DFT results

We ran HSE on In2Ga2NAs3 [R3m] (remark: doubtful: it includes the strain energy of another functional's geometry) and found that its formation energy is 0.0 eV/atom.
We ran PBEsol+DMFT on chromium silicon telluride [R-3, No. 148] and found that its largest lasting moment of a d shell in the paramagnet is 3.452 μB and its largest instantaneous moment of a d shell is 3.646 μB.
We ran r²SCAN on Al2In2N3As [C2, No. 5] and found that its mean distance from the As site to its 4 nearest neighbours is 2.430 Å.
When CuNiRuNb [Pmmm, No. 47] is calculated with MACE-MPA-0 (machine-learned potential) (remark: without LO-TO splitting), the highest zone-center phonon frequency is 241 cm-1.
When CuPdCaGe2 [I-4m2, No. 119] is calculated with DFT-LDA, the formation energy is -0.6 eV/atom.
When InAl3Ba2O8 [P3, No. 143] is calculated with GGA-PBEsol, the volume is 16 Å³/atom.
When CuAg [P63/mmc, No. 194] is calculated with SCAN, the density of states within about 0.2 eV of the Fermi level is 0.263 states/eV per atom and the mean Fermi velocity is 8.452 10⁵ m/s.
We ran HSE on Al3PtNb2 [Cmmm, No. 65] ((001) plane strained biaxially by +2%, remaining dimensions unchanged) and found that its lowest optical phonon at the zone centre (negative if imaginary) is 48.04 cm⁻¹.
We ran SOGGA on K3Na3Sb2AsH3 [R3] (remark: doubtful) and found that its mean electronic relative permittivity is 6.083 and its long-wavelength refractive index (mean over directions) is 2.466.
When Sn2AgPd2 [P3m1, No. 156] is calculated with r²SCAN, the lattice constant a is 4.465 Å, the lattice constant c is 5.639 Å, the density is 9.518 g/cm³ and the mean distance to the nearest neighbour is 2.714 Å.
We ran GGA-PBEsol on KVF2Cl2 [P4/mmm] and found that its volume is 20 Å³/atom.
We ran r²SCAN on ScGaN2 [R-3m] (+2% uniaxial strain along [0001], other dimensions held) and found that its mean distance to the nearest neighbour is 2.185 Å, its shortest distance from Ga to its first shell of neighbours is 2.169 Å and its longest distance from Ga to its first shell of neighbours is 2.169 Å.